Relaxed structures from a DFT study of interstitial Ga near the interface of amorphous Al2O3 on amorphous InGaZn4O7

They can include metastable forms and reference structures, such as a clean host or a free molecule. Learned potentials proposed many of the starting structures, and made any amorphous part.

A periodic cell (Al52Ga12In11O155Zn44, charge +3), relaxed in r2SCAN:
274
Lattice="11 0 0 0 11 0 0 0 25.5228" pbc="T T T"
O 2.193 0.32 0.059
Al 3.633 1.341 0.067
O 5.555 3.982 0.148
Zn 3.577 4.354 0.074
O 8.577 7.726 0.121
Zn 0.559 1.298 0.273
Al 10.698 4.545 0.365
Zn 5.104 8.606 0.397
Ga 6.639 0.49 0.528
Zn 2.239 6.981 0.47
Zn 10.527 7.907 0.461
O 7.025 9.725 0.572
In 7.561 5.786 0.682
O 3.233 8.834 0.821
Zn 8.611 2.293 1.436
O 6.021 7.172 1.41
O 2.989 5.558 1.456
O 3.959 1.922 1.697
O 10.408 1.551 1.851
O 6.861 1.369 2.118
O 7.761 3.967 2.083
O 10.863 4.452 2.148
O 0.892 7.607 2.077
In 7.763 8.434 2.118
In 5.71 3.208 2.302
Zn 4.463 6.512 2.387
O 8.697 6.575 2.517
Zn 1.352 5.677 2.61
Zn 2.384 8.919 2.681
Zn 10.734 10.892 2.83
O 9.556 9.347 2.948
O 1.683 10.698 3.038
Ga 3.053 0.975 3.056
Zn 0.332 2.77 3.195
O 4.893 4.888 3.335
Zn 10.525 7.699 3.547
O 3.813 7.901 3.63
O 6.961 9.573 3.639
In 8.952 4.829 3.651
Zn 6.321 0.611 3.844
O 2.168 2.45 3.813
O 4.413 10.992 3.797
O 5.457 2.511 4.408
Zn 5.267 8.977 4.449
O 1.959 5.473 4.465
Ga 8.651 10.012 4.6
O 10.205 3.379 4.724
In 3.44 3.86 4.674
O 10.287 0.165 4.8
Zn 5.74 5.797 4.842
O 0.96 8.39 4.844
O 9.976 6.324 5.031
Zn 2.633 7.299 5.098
O 7.667 0.438 5.337
O 7.571 5.056 5.277
Zn 1.026 10.336 5.269
O 6.36 7.423 5.585
Zn 4.332 0.602 5.668
In 0.384 4.842 5.766
O 8.939 8.652 5.808
Zn 9.429 1.593 5.887
Ga 8.134 6.887 5.926
O 4.651 4.702 6.1
O 2.479 0.306 6.173
In 6.456 3.287 6.171
O 5.033 9.799 6.208
In 10.776 7.959 6.6
O 1.848 3.611 6.685
O 3.283 7.744 6.853
Zn 6.644 10.826 6.896
Zn 1.518 1.694 6.981
O 5.426 1.496 7.064
O 8.197 2.487 7.105
Zn 5.37 8.181 7.24
O 0.808 9.542 7.412
Zn 2.902 9.65 7.355
O 0.597 6.18 7.462
O 10.723 1.52 7.579
O 8.759 6.916 7.747
Zn 4.702 5.165 7.978
O 6.262 4.069 8.21
Zn 2.36 6.85 8.254
O 6.756 9.657 8.425
Zn 9.68 2.895 8.482
Ga 1.987 3.879 8.534
Zn 4.22 1.22 8.551
O 5.621 6.801 8.551
Zn 0.042 10.858 8.593
Zn 6.956 2.336 8.74
Zn 7.316 5.652 8.848
O 3.869 10.341 8.923
O 2.601 2.187 8.964
Zn 10.277 5.745 8.967
O 3.141 5.16 9.145
In 8.345 8.541 9.125
O 8.823 4.501 9.306
O 0.44 4.005 9.486
O 9.535 10.153 9.697
O 2.407 7.754 9.905
O 5.642 1.44 9.954
O 8.55 2.052 9.992
Zn 5.731 10.304 10.054
O 1.157 10.982 10.219
O 10.474 7.16 10.291
O 7.541 7.133 10.448
Zn 5.527 7.395 10.374
In 2.852 9.678 10.663
Ga 8.609 0.431 10.827
In 2.034 1.746 10.954
Ga 8.418 3.67 11.036
Ga 1.106 7.313 11.089
Zn 3.479 5.191 11.154
O 6.596 3.968 11.274
O 4.776 8.959 11.268
O 7.201 10.444 11.349
Ga 5.398 2.551 11.367
Zn 0.423 4.419 11.407
Zn 10.797 9.972 11.373
O 3.731 3.296 11.749
Zn 9.026 7.009 11.723
O 9.601 4.906 11.81
O 3.323 0.402 11.902
O 4.916 6.238 11.912
O 1.715 5.803 12.07
O 1.241 8.858 12.104
O 9.884 0.489 12.152
O 0.776 2.71 12.323
Zn 6.52 5.441 12.603
O 8.351 2.53 12.732
O 9.472 8.718 12.653
Zn 4.708 7.92 12.951
Zn 7.796 9.604 12.956
O 5.536 1.711 13.156
Ga 10.13 2.006 13.191
Al 4.135 0.522 13.397
O 8.02 6.312 13.53
Zn 9.601 5.246 13.722
Zn 0.068 8.673 13.722
Zn 4.319 3.556 13.839
O 3.007 7.53 13.936
Ga 7.061 2.565 14.029
Al 1.913 6.116 13.953
O 0.12 6.663 14.13
O 6.365 8.345 14.086
Zn 1.637 2.595 14.164
O 6.218 4.271 14.2
O 2.634 4.44 14.28
O 4.285 9.95 14.303
O 10.1 3.582 14.407
O 0.178 1.26 14.546
O 7.313 10.661 14.547
O 3.256 1.431 14.639
Al 7.551 7.284 14.929
Al 2.899 8.94 14.962
O 1.282 9.667 15.052
Al 5.924 9.75 15.189
O 7.792 1.968 15.642
Al 0.406 0.069 15.749
O 9.082 7.701 15.818
Al 8.203 0.275 15.892
O 4.913 3.105 15.885
O 1.655 6.125 15.94
Al 10.93 6.693 15.946
Al 5.852 4.733 16.008
Al 4.308 1.505 16.084
O 1.222 3.343 16.107
Al 10.448 3.573 16.089
O 9.747 10.429 16.085
Al 2.613 4.647 16.152
O 4.189 5.537 16.199
O 6.588 6.466 16.154
O 5.333 0.091 16.422
O 10.038 5.278 16.548
O 3.232 8.414 16.643
O 6.711 9.037 16.701
O 7.4 4.214 16.923
Al 9.615 8.908 17.013
O 0.18 8.067 17.097
O 0.903 0.857 17.25
Al 3.714 6.769 17.348
Al 7.716 2.496 17.411
O 9.662 2.719 17.423
Al 1.822 2.455 17.495
O 3.342 1.51 17.557
Al 8.595 5.314 17.584
O 7.737 0.405 17.69
Al 6.497 7.507 17.742
Al 1.762 8.46 17.762
O 2.745 4.073 17.887
Al 6.089 10.353 17.929
O 6.121 2.679 18.396
O 5.109 6.525 18.434
O 7.883 6.665 18.467
O 2.446 7.034 18.557
O 9.403 9.527 18.688
O 1.67 9.894 18.735
Ga 4.559 1.851 18.872
O 5.848 8.864 18.933
Al 1.065 0.588 19.069
O 1.079 2.551 19.108
Al 8.777 0.264 19.238
Al 10.036 3.021 19.242
O 9.246 4.676 19.164
O 5.352 0.272 19.327
O 8.363 2.201 19.435
Al 2.482 4.025 19.643
O 10.428 0.733 19.888
Al 6.887 3.056 19.953
O 1.075 5.122 20.022
Al 5.245 5.845 20.067
O 0.682 8.072 20.143
Al 10.029 8.659 20.119
O 3.708 2.81 20.169
O 6.677 4.79 20.176
Al 8.252 5.804 20.153
Al 1.936 6.71 20.254
O 3.572 5.432 20.528
Al 5.027 8.647 20.485
Al 1.772 9.473 20.52
O 9.069 7.325 20.569
O 7.755 10.749 20.587
O 1.962 0.277 20.667
O 3.224 8.421 20.844
Al 6.127 0.321 20.999
O 10.445 3.097 21.03
O 5.811 7.167 21.108
O 6.014 2.126 21.163
Al 0.527 4.378 21.509
Al 10.691 1.458 21.646
O 9.905 9.621 21.611
O 5.277 9.91 21.649
Al 4.361 2.606 21.825
O 2.126 3.74 22.041
O 8.538 5.495 22.009
O 1.839 6.556 22.093
Al 8.468 10.488 22.249
Al 9.008 7.181 22.311
O 1.341 9.546 22.354
Al 2.33 0.254 22.457
O 3.957 1.051 22.532
O 9.186 1.179 22.5
Al 3.288 5.341 22.53
O 4.728 4.102 22.747
Al 2.84 8.142 22.759
O 6.813 0.314 22.938
O 1.015 1.442 22.895
O 7.642 8.042 22.902
O 4.173 6.907 23.025
Al 5.95 7.289 23.031
O 10.811 4.801 23.058
O 10.467 7.487 23.222
Al 10.705 9.282 23.332
O 7.53 3.385 23.361
Al 8.985 4.516 23.383
Al 5.07 10.496 23.413
Al 7.857 1.663 23.56
O 3.331 9.852 23.579
Al 0.854 6.332 23.714
Al 1.685 3.244 23.795
O 9.007 9.923 23.877
Al 6.04 4.275 23.974
O 2.32 5.06 24.095
O 6.566 5.933 24.088
O 5.786 8.853 24.106
O 1.963 7.79 24.283
Al 7.724 8.892 24.556
O 3.123 2.69 24.653
O 5.068 0.447 25.043
O 0.344 9.542 25.032
O 0.456 3.126 25.12
Al 2.166 9.573 25.063
O 9.069 4.663 25.153
O 8.001 1.468 25.269
O 0.326 6.125 25.441

A periodic cell (Al52Ga12In11O155Zn44, charge +3), relaxed in r2SCAN:
274
Lattice="11 0 0 0 11 0 0 0 25.5228" pbc="T T T"
Al 3.624 1.337 0.032
Zn 3.55 4.339 0.072
O 8.576 7.718 0.147
O 5.524 3.942 0.176
Zn 0.564 1.31 0.294
Al 10.705 4.54 0.345
Zn 5.097 8.585 0.428
Ga 6.63 0.473 0.544
Zn 2.214 6.984 0.453
Zn 10.519 7.891 0.474
O 7.008 9.707 0.585
In 7.588 5.786 0.716
O 3.212 8.835 0.787
Zn 8.602 2.287 1.449
O 2.979 5.565 1.438
O 6.022 7.158 1.437
O 3.923 1.903 1.669
O 10.403 1.546 1.849
O 6.845 1.362 2.127
O 7.753 3.964 2.088
O 10.866 4.441 2.128
O 0.879 7.594 2.076
In 7.753 8.432 2.14
In 5.692 3.197 2.305
Zn 4.448 6.498 2.391
O 8.698 6.574 2.541
Zn 1.347 5.667 2.602
Zn 2.365 8.919 2.663
Zn 10.734 10.882 2.841
O 1.677 10.71 2.913
Ga 3.042 0.967 3.047
O 9.542 9.348 2.959
Zn 0.326 2.765 3.191
O 4.865 4.873 3.337
Zn 10.508 7.69 3.547
O 3.796 7.907 3.608
In 8.94 4.815 3.663
O 6.946 9.579 3.651
O 2.16 2.441 3.805
O 4.396 10.988 3.799
Zn 6.309 0.613 3.863
O 5.463 2.502 4.401
Zn 5.25 8.967 4.449
O 1.949 5.471 4.456
Ga 8.637 10.012 4.609
O 10.197 3.369 4.718
In 3.418 3.846 4.686
O 10.277 0.165 4.803
Zn 5.728 5.774 4.84
O 0.939 8.399 4.837
O 9.963 6.312 5.03
Zn 2.612 7.306 5.075
O 7.557 5.037 5.281
O 7.663 0.437 5.357
Zn 0.967 10.323 5.354
O 6.345 7.407 5.572
Zn 4.314 0.581 5.673
In 0.377 4.83 5.755
O 8.923 8.639 5.805
Zn 9.423 1.581 5.915
Ga 8.117 6.873 5.923
O 4.646 4.677 6.097
O 2.463 0.287 6.17
In 6.449 3.262 6.182
O 5.035 9.787 6.21
In 10.756 7.948 6.596
O 1.844 3.594 6.663
O 3.277 7.744 6.823
Zn 6.636 10.813 6.914
Zn 1.521 1.672 7.012
O 5.41 1.482 7.052
O 8.201 2.489 7.133
Zn 5.375 8.171 7.243
O 0.583 6.175 7.435
O 0.78 9.547 7.402
Zn 2.903 9.635 7.362
O 10.717 1.497 7.594
O 8.734 6.892 7.74
Zn 4.684 5.143 7.966
O 6.241 4.05 8.219
Zn 2.356 6.83 8.208
O 6.763 9.621 8.426
Zn 9.692 2.882 8.521
Ga 1.967 3.86 8.516
O 5.585 6.778 8.545
Zn 4.225 1.222 8.562
Zn 0.053 10.85 8.635
Zn 6.978 2.342 8.767
O 2.573 2.165 8.945
Zn 7.284 5.641 8.853
Zn 10.218 5.742 8.906
O 3.86 10.34 8.92
O 3.109 5.156 9.117
In 8.361 8.52 9.158
O 8.783 4.491 9.342
O 0.387 4.025 9.409
O 9.543 10.145 9.72
O 2.316 7.813 9.812
O 5.668 1.414 9.943
O 8.559 2.051 10.042
Zn 5.711 10.265 10.056
O 10.375 7.183 10.213
O 1.147 10.99 10.275
O 7.506 7.104 10.438
Zn 5.513 7.339 10.384
In 2.844 9.667 10.667
Ga 8.579 0.399 10.82
In 2.099 1.737 10.995
Ga 1.019 7.344 10.975
Ga 8.392 3.697 11.07
Zn 3.497 5.138 11.1
O 4.747 8.896 11.242
O 6.565 3.944 11.316
Zn 0.355 4.418 11.334
O 7.198 10.367 11.334
Ga 5.388 2.502 11.375
Zn 10.797 9.999 11.443
O 3.699 3.248 11.64
Zn 8.962 6.966 11.726
O 9.578 4.962 11.849
O 3.413 0.356 11.856
O 1.681 5.824 11.941
O 4.877 6.193 11.938
O 1.183 8.799 12.103
O 9.775 0.426 12.224
O 0.695 2.714 12.221
Zn 6.439 5.361 12.702
O 9.432 8.618 12.712
O 8.369 2.596 12.769
Zn 4.712 7.911 12.948
Zn 7.784 9.594 12.984
O 5.579 1.646 13.128
Ga 10.111 2.007 13.152
Al 4.063 0.598 13.441
O 7.952 6.272 13.586
Al 2.007 6.135 13.72
Zn 9.587 5.296 13.795
Zn 0.027 8.571 13.77
Zn 4.207 3.361 13.921
O 3.009 7.571 13.94
Ga 7.05 2.485 14.02
Zn 1.517 2.732 14.117
O 6.272 8.357 14.099
O 3.129 1.728 14.329
O 6.133 4.133 14.275
O 2.636 4.568 14.266
O 0.336 6.604 14.333
O 10.218 3.649 14.392
O 4.202 10.054 14.377
O 0.117 1.312 14.516
O 7.277 10.608 14.589
Al 7.5 7.342 14.932
Al 2.853 8.99 14.961
O 1.227 9.68 14.979
Al 5.811 9.807 15.22
O 7.79 1.911 15.649
Al 0.39 0.094 15.655
O 8.914 7.881 15.837
Al 8.184 0.212 15.918
Al 5.852 4.777 16.006
O 4.558 3.276 16.053
O 1.304 3.375 16.139
Al 10.531 3.608 16.084
O 4.302 5.682 16.119
Al 0.274 6.542 16.137
O 9.772 10.462 16.091
Al 2.889 4.526 16.152
O 6.754 6.391 16.205
O 1.913 6.051 16.437
O 5.381 0.216 16.525
O 10.045 5.326 16.538
O 3.132 8.492 16.651
O 6.356 8.96 16.699
O 7.38 4.173 16.921
Al 4.839 1.836 17.001
Al 9.664 8.921 16.985
O 0.211 8.05 17.104
O 0.918 0.848 17.151
Al 3.499 6.743 17.283
Al 7.825 2.506 17.368
O 9.713 2.713 17.366
Al 1.895 2.453 17.512
Al 8.483 5.436 17.468
O 7.748 0.196 17.709
O 3.324 1.415 17.839
Al 6.38 7.485 17.753
Al 1.757 8.553 17.815
O 2.839 4.016 17.981
Al 6.049 10.307 17.968
O 6.105 2.389 18.14
O 4.98 6.537 18.403
O 7.749 6.656 18.523
O 2.481 7.218 18.692
O 9.476 9.505 18.685
O 1.558 9.958 18.821
Al 0.853 0.597 18.912
O 5.915 8.842 19.027
O 0.993 2.46 19.068
O 9.202 4.706 19.053
Al 8.764 0.194 19.236
Al 9.983 3.104 19.173
O 8.327 2.181 19.297
O 5.27 0.19 19.453
Ga 3.687 1.058 19.593
Al 6.698 2.917 19.726
Al 2.592 4.053 19.725
O 10.426 0.612 19.996
O 6.596 4.663 20.034
O 1.095 5.124 19.991
Al 5.239 5.819 19.997
Al 8.192 5.74 20.115
Al 10.031 8.604 20.104
O 3.725 2.756 20.308
Al 1.893 6.73 20.279
O 0.696 8.112 20.26
O 9.172 7.188 20.483
Al 5.064 8.607 20.538
O 2.327 0.298 20.63
O 3.606 5.402 20.558
Al 1.771 9.515 20.602
O 7.766 10.75 20.606
O 10.38 3.12 20.965
O 3.24 8.488 20.964
Al 6.162 0.285 21.068
O 6.086 2.086 21.149
O 5.824 7.087 21.111
Al 0.479 4.392 21.463
Al 10.66 1.513 21.646
O 9.733 9.405 21.65
O 5.352 9.846 21.718
Al 4.517 2.593 21.895
O 2.083 3.819 22.014
O 8.435 5.529 21.992
O 1.887 6.567 22.098
Al 9.034 7.233 22.228
O 1.147 9.892 22.315
Al 8.446 10.452 22.279
Al 2.359 0.308 22.534
O 9.212 1.137 22.53
Al 3.291 5.293 22.524
O 4.041 1.035 22.571
O 1.064 1.571 22.791
O 4.756 4.087 22.797
Al 2.984 8.044 22.792
O 7.65 8.021 22.911
O 6.829 0.306 22.965
O 10.757 4.834 23.006
Al 6.009 7.218 23.045
O 4.24 6.814 23.07
O 10.473 7.481 23.219
O 7.532 3.371 23.393
Al 8.924 4.581 23.376
Al 10.663 9.288 23.351
Al 5.084 10.443 23.443
O 3.31 9.808 23.516
Al 7.885 1.655 23.582
Al 0.843 6.331 23.688
Al 1.676 3.247 23.751
O 8.99 9.927 23.921
Al 6.056 4.251 24.033
O 2.306 5.055 24.088
O 6.621 5.896 24.143
O 5.782 8.798 24.131
O 1.967 7.801 24.232
O 3.123 2.688 24.61
Al 7.721 8.865 24.576
O 0.33 9.502 25.047
Al 2.143 9.555 25.023
O 5.053 0.4 25.058
O 0.455 3.122 25.088
O 9.074 4.675 25.151
O 7.993 1.452 25.291
O 2.169 0.334 25.411
O 0.337 6.123 25.425

A periodic cell (Al52Ga12In11O155Zn44, charge +3), relaxed in HSE06:
274
Lattice="11 0 0 0 11 0 0 0 25.5228" pbc="T T T"
Al 3.65 1.332 0.042
O 5.593 3.983 0.139
Zn 3.61 4.366 0.058
O 8.568 7.724 0.098
Zn 0.566 1.33 0.166
Al 10.689 4.584 0.372
Zn 5.107 8.607 0.351
Ga 6.672 0.486 0.472
Zn 2.221 6.963 0.452
Zn 10.514 7.901 0.471
O 7.023 9.716 0.528
In 7.549 5.78 0.654
O 3.235 8.826 0.804
Zn 8.641 2.266 1.409
O 3.005 5.562 1.439
O 6.017 7.175 1.366
O 3.991 1.877 1.677
O 10.454 1.542 1.807
O 6.88 1.343 2.073
O 7.802 3.937 2.064
O 0.912 7.585 2.093
In 7.766 8.425 2.072
O 10.867 4.479 2.15
In 5.766 3.191 2.267
Zn 4.48 6.51 2.365
O 8.633 6.547 2.481
Zn 1.384 5.665 2.608
Zn 2.418 8.9 2.652
Zn 10.732 10.878 2.76
O 9.571 9.322 2.902
Ga 3.084 0.97 3.041
O 1.705 10.685 3.033
Zn 0.344 2.769 3.163
O 4.923 4.873 3.288
In 8.969 4.823 3.623
Zn 10.551 7.707 3.556
O 3.84 7.893 3.625
O 6.99 9.564 3.595
O 4.419 0.012 3.834
Zn 6.326 0.625 3.834
O 2.202 2.446 3.791
O 5.548 2.535 4.355
Zn 5.334 8.93 4.439
O 2.001 5.45 4.462
In 3.494 3.85 4.601
Ga 8.663 9.991 4.559
O 10.293 0.143 4.749
O 10.231 3.376 4.701
Zn 5.79 5.73 4.816
O 0.98 8.389 4.865
O 10.009 6.303 4.983
Zn 2.658 7.296 5.087
Zn 1.066 10.344 5.116
O 7.691 0.408 5.323
O 7.615 5.031 5.271
O 6.368 7.374 5.563
Zn 4.28 0.471 5.724
In 0.412 4.824 5.728
O 8.961 8.611 5.743
Zn 9.421 1.544 5.888
Ga 8.144 6.864 5.898
O 4.664 4.653 6.065
O 2.416 0.226 6.207
In 6.459 3.237 6.167
O 5.119 9.751 6.188
In 10.776 7.946 6.577
O 1.81 3.572 6.701
O 3.272 7.734 6.857
Zn 6.659 10.816 6.894
O 5.388 1.469 7.033
Zn 1.478 1.667 6.955
O 8.185 2.446 7.116
Zn 5.331 8.137 7.217
O 0.578 6.155 7.42
Zn 2.766 9.594 7.444
O 10.701 1.461 7.595
O 0.76 9.422 7.558
O 8.748 6.918 7.725
Zn 4.709 5.148 7.939
O 6.268 4.056 8.186
Zn 2.327 6.817 8.236
Zn 9.67 2.857 8.498
Ga 1.975 3.839 8.534
O 5.617 6.782 8.548
O 6.8 9.695 8.463
Zn 4.22 1.196 8.559
Zn 0.017 10.817 8.641
Zn 6.966 2.347 8.765
Zn 7.32 5.643 8.825
Zn 10.265 5.73 8.929
O 3.846 10.321 8.914
O 2.601 2.172 9.01
O 3.138 5.131 9.107
In 8.352 8.53 9.115
O 8.815 4.489 9.331
O 0.423 3.998 9.467
O 9.522 10.121 9.755
O 2.408 7.754 9.876
O 5.647 1.439 9.953
O 8.555 2.049 10.029
Zn 5.758 10.298 10.079
O 10.464 7.124 10.269
O 1.155 10.944 10.264
O 7.552 7.137 10.434
Zn 5.547 7.371 10.381
In 2.863 9.659 10.662
Ga 8.615 0.421 10.853
In 2.022 1.703 10.971
Ga 1.093 7.326 11.032
Ga 8.432 3.676 11.063
Zn 3.525 5.176 11.094
O 6.613 3.941 11.324
O 4.776 8.937 11.251
Ga 5.417 2.52 11.384
Zn 0.408 4.407 11.381
Zn 10.797 9.948 11.444
O 7.197 10.474 11.408
Zn 9.023 6.973 11.714
O 3.772 3.305 11.766
O 3.365 0.397 11.866
O 9.614 4.908 11.866
O 4.928 6.22 11.935
O 1.726 5.808 11.998
O 1.239 8.8 12.125
O 9.885 0.483 12.178
O 0.788 2.712 12.31
Zn 6.526 5.413 12.661
O 9.502 8.654 12.684
O 8.386 2.541 12.76
Zn 4.728 7.929 12.959
Zn 7.832 9.584 12.974
O 5.547 1.687 13.172
Ga 10.149 2.011 13.202
Al 4.135 0.505 13.383
O 8.037 6.296 13.562
Zn 4.309 3.579 13.774
Zn 9.638 5.27 13.808
Al 2.01 6.11 13.79
Zn 0.069 8.571 13.794
Ga 7.083 2.529 14.028
O 3.031 7.532 13.973
O 6.378 8.352 14.057
Zn 1.628 2.63 14.182
O 6.214 4.202 14.253
O 2.632 4.505 14.26
O 0.332 6.586 14.35
O 4.271 9.935 14.284
O 0.198 1.275 14.529
O 10.134 3.591 14.455
O 3.218 1.398 14.587
O 7.335 10.635 14.564
Al 7.577 7.329 14.93
Al 2.875 8.957 14.984
O 1.259 9.68 15.022
Al 5.904 9.759 15.163
Al 0.409 0.089 15.726
O 7.73 1.954 15.669
O 9.028 7.84 15.799
Al 8.19 0.271 15.909
O 4.538 3.246 15.856
Al 4.239 1.524 16.043
Al 5.892 4.81 15.999
O 1.289 3.361 16.111
Al 10.504 3.586 16.135
Al 2.911 4.512 16.134
O 4.312 5.646 16.124
O 9.762 10.482 16.11
O 6.693 6.46 16.153
Al 0.278 6.573 16.166
O 5.322 0.162 16.357
O 1.935 6.058 16.373
O 10.108 5.313 16.61
O 3.162 8.493 16.678
O 6.504 9.008 16.684
O 7.404 4.217 16.908
Al 9.68 8.919 16.978
O 0.258 8.095 17.137
O 0.914 0.862 17.218
Al 3.509 6.728 17.284
Al 7.699 2.52 17.433
O 9.652 2.721 17.41
O 3.325 1.45 17.534
Al 1.861 2.462 17.495
Al 8.59 5.332 17.582
O 7.671 0.338 17.665
Al 6.411 7.489 17.729
O 2.871 4.026 17.92
Al 1.805 8.601 17.891
Al 5.997 10.339 17.889
O 6.013 2.739 18.318
O 5.008 6.529 18.379
O 7.816 6.645 18.481
O 2.485 7.194 18.693
O 9.396 9.496 18.657
Ga 4.509 1.858 18.847
O 5.792 8.878 18.945
O 1.698 10.028 18.9
Al 0.94 0.669 19.034
O 1.125 2.556 19.089
Al 8.705 0.208 19.151
O 9.211 4.644 19.167
O 5.336 0.295 19.299
O 8.205 2.245 19.341
Al 9.944 2.908 19.26
O 10.265 0.898 19.633
Al 2.493 4.025 19.645
Al 6.764 3.103 19.893
O 1.075 5.126 20.025
Al 5.191 5.9 20.016
Al 8.216 5.781 20.136
Al 9.972 8.646 20.101
O 3.657 2.758 20.182
O 6.609 4.825 20.17
O 0.64 8.117 20.183
Al 1.867 6.731 20.28
O 3.565 5.414 20.546
Al 4.963 8.707 20.49
O 9.047 7.301 20.56
O 7.756 10.751 20.554
Al 1.616 9.554 20.668
O 1.406 0.425 20.885
Al 6.145 0.351 20.957
O 10.49 3.02 21.017
O 3.166 8.601 20.956
O 5.965 2.14 21.134
O 5.732 7.21 21.09
Al 0.521 4.333 21.487
Al 10.868 1.383 21.638
O 9.925 9.652 21.554
O 5.296 9.967 21.637
Al 4.313 2.598 21.827
O 2.125 3.736 22.047
O 8.529 5.468 21.99
O 1.849 6.588 22.091
Al 8.5 10.52 22.198
Al 9.004 7.145 22.296
O 3.878 1.044 22.521
O 9.292 1.152 22.471
Al 3.288 5.334 22.513
O 1.291 9.62 22.495
Al 2.265 0.283 22.658
O 4.718 4.074 22.762
Al 2.878 8.141 22.781
O 6.863 0.346 22.897
O 7.639 7.996 22.887
O 10.811 4.806 23.026
O 4.175 6.889 23.04
Al 5.947 7.269 22.998
O 1.02 1.526 23.113
O 10.46 7.487 23.196
O 7.565 3.364 23.354
Al 8.995 4.512 23.37
Al 10.672 9.272 23.367
Al 5.082 10.499 23.384
Al 7.946 1.651 23.523
O 3.35 9.839 23.601
Al 0.854 6.333 23.69
Al 1.685 3.264 23.817
O 8.993 9.903 23.829
Al 6.06 4.249 23.95
O 2.318 5.075 24.082
O 6.563 5.912 24.06
O 5.793 8.853 24.061
O 1.96 7.794 24.276
Al 7.713 8.871 24.515
O 3.127 2.708 24.681
O 5.095 0.467 24.994
O 9.072 4.687 25.136
O 0.32 9.519 25.074
Al 2.151 9.546 25.057
O 8.059 1.441 25.234
O 0.475 3.195 25.158
O 0.321 6.148 25.423
O 2.203 0.312 25.509
